formula & space group & system & experimental value & functional & remark & electron affinity χ [eV] \\
\hline
ordered Ge$_{0.5}$Si$_{0.5}$O$_{2}$ & P2$_{1}$/c & (010) surface plane, 6.6 Å film & - & DFT-PBE & - & 5.57 \\
ZrO2 & P42/nmc & (100) surface, 9.0 Å film & ZrO2 (phase not stated): electron affinity 2.4 eV & DFT-PBE & - & 2.15 \\
BiTeI & P3m1 & freestanding sheet, 2 layers & - & HSE06@PBE & doubtful & 3.77 \\
InGaAsBi & R3m & (11-20) surface, 4.4 Å film & - & DFT-PBEsol & - & 3.69 \\